First-principles data

Compound & Symmetry & Case & Theory & Result \\
\hline
CdGa$_4$As$_4$S & Cm, No. 8 & - & r2SCANh & total magnetic moment per atom 0.00 μ_B/atom \\
CaPdCd$_2$ & Pnma, No. 62 & - & DFT (r2SCAN) & ρ 6.90 g/cc; energy above the convex hull of competing phases -15 meV atom⁻¹; energy of cohesion 2.61 eV per atom; N(E$_F$) 0.48 per eV per atom \\
In$_2$VO$_5$ & Pna2$_1$, No. 33 & - & Boltzmann equation in the hybrid HSE06 & relative weight of the Wigner coherence term in κ$_{lat}$ at 300 K (BTE with the HSE06 hybrid functional) 15.56 %; average phonon linewidth-to-frequency ratio at 300 K from the Boltzmann transport equation with HSE06 3.37 % \\
Zr$_6$FeGa$_2$ & P$\bar{6}$2m, No. 189 & - & DFT (r2SCAN) & bulk modulus 104 GPa \\
Al4TiO8 & C2/m & - & DFT (r2SCAN) & lattice thermal conductivity along the a axis at 300 K from the Boltzmann transport equation with r2SCAN 10.81 W/(m·K); b-axis κ$_l$ at T = 300 K obtained by solving the BTE with the r²SCAN functional 30.54 W/(m·K); c-axis phonon thermal conductivity κ$_{ph}$ at T = 300 K (Boltzmann transport equation, r²SCAN meta-GGA) 14.16 W/(m·K); Λ$_{50}$ at 300 K (phonon BTE, r2SCAN) 33.5 nm; direction-averaged phonon thermal conductivity of the isotopically pure crystal at 300 K from the Boltzmann transport equation with r2SCAN 18.87 W/(m·K); four-phonon contribution to the total scattering rate of heat-carrying phonons at 300 K (BTE, r2SCAN) 5.9 % \\
MgSn$_2$Sb$_2$ & Cmc2$_1$, No. 36 & - & r2SCAN+rVV10 & formation energy per atom -0.03 eV per atom \\
Ti$_8$Al$_4$CN$_3$ & P$\bar{3}$m1, No. 164 & - & DFT (r2SCAN) & total magnetic moment per atom 0.00 μ_B/atom \\
cubic boron arsenide & F$\bar{4}$3m, No. 216 & temperature: 150 & r2SCAN+rVV10 & c-axis phonon thermal conductivity κ$_{ph}$ at T = 150 K (Boltzmann transport equation, r²SCAN meta-GGA) 3418.13 W/(m·K) \\
NaAgO & I4/mmm, No. 139 & - & a photodiode's simulation (drift-diffusion, with HSE06's gap and AMSET on r2SCAN's bands) & photodiode f$_{3dB}$ 2.34 GHz; bandwidth × quantum efficiency 2.34 GHz; saturation photocurrent per unit area 98.1 A/cm²; quantum efficiency η at λ = 355 nm 100 % \\
ordered ZnSe$_{0.2}$S$_{0.8}$ & I$\bar{4}$, No. 82 & - & HSEsol & calculated E$_g$ 3.08 eV \\
Rb$_3$Ga$_2$As$_2$ & Immm, No. 71 & - & r2SCAN, from the optical spectrum & ħω_p (Drude) 1.57 eV \\
Pt7In & Fm-3m & - & DFT (r2SCAN) & bulk modulus 244 GPa \\